solution-phase reaction S(O)₂(OH)(OOH) + SiH(SiH₃)₃ → H₂SO₄ + Si(OH)(SiH₃)₃ (solvent: water), solutes in molecular (undissociated) form, 1 M in pure water, implicit solvation only | LC-ωPBE-D3(BJ)/SMD//B3LYP-D4 (remark: checked against only a few measurements) | Gibbs energy of reaction at 25 °C: -418.0 kJ/mol
HCl + Ge(OH)₃(NHGe(OH)₃) → Ge(OH)₃(NH₂) + GeCl(OH)₃ (in water), solutes in molecular (undissociated) form, 1 M in pure water, implicit solvation only | ωB97M-V/C-PCM//B3LYP-D4 (remark: checked against only a few measurements) | Gibbs energy of reaction at 25 °C: -44.9 kJ/mol
the aqueous reaction HF + Sn(OH)3(OGa(OH)2(H2O)) → GaF(OH)2(H2O) + Sn(OH)4, undissociated molecules at 1 mol/L in pure water, no explicit solvent | LC-ωPBE-D3(BJ)/SMD//B3LYP-D4 (remark: checked against only a few measurements; the continuum hydrates HF too weakly) | Gibbs energy of reaction at 25 °C: -42.7 kJ/mol
HCl + Hf(OH)₃(OHf(OH)₃) → HfCl(OH)₃ + Hf(OH)₄ (in water), solutes in molecular (undissociated) form, 1 M in pure water, implicit solvation only | DLPNO-CCSD(T)/CBS//B3LYP-D4 plus ωB97M-V/SMD solvation (remark: checked against only a few measurements) | Gibbs energy of reaction at 25 °C: -29.2 kJ/mol
solution-phase reaction SiF₃(SiH₃) + H₂O₂ → SiF₃(OSiH₃) + H₂O (solvent: water), solutes in molecular (undissociated) form, 1 M in pure water, implicit solvation only | ωB97M-V/SMD//B3LYP-D4 (remark: checked against only a few measurements) | Gibbs energy of reaction at 25 °C: -533.8 kJ/mol | electronic energy of reaction: -551.9 kJ/mol
aqueous reaction H3PO4 + Si(OH)3(NHSi(OH)3) → Si(OH)3(NH2) + Si(OH)3(OP(O)(OH)2), solutes in molecular (undissociated) form, 1 M in pure water, implicit solvation only | PBE0-D3(BJ)/SMD//B3LYP-D4 (remark: checked against only a few measurements) | Gibbs energy of reaction at 25 °C: -30.3 kJ/mol
solution-phase reaction H₃PO₄ + SiH₂(GeH₃)₂ → P(O)(OH)₂(OSiH₂GeH₃) + GeH₄ (solvent: water), solutes in molecular (undissociated) form, 1 M in pure water, implicit solvation only | ωB97M-V/C-PCM//B3LYP-D4 (remark: checked against only a few measurements) | Gibbs energy of reaction at 25 °C: -57.3 kJ/mol
NH₃ + Si(OH)₃(OSiF(OH)₂) → SiF(OH)₂(NH₂) + Si(OH)₄ (in water), solutes in molecular (undissociated) form, 1 M in pure water, implicit solvation only | ωB97M-V/SMD//B3LYP-D4 (remark: checked against only a few measurements) | Gibbs energy of reaction at 25 °C: 42.1 kJ/mol | electronic energy of reaction: 49.7 kJ/mol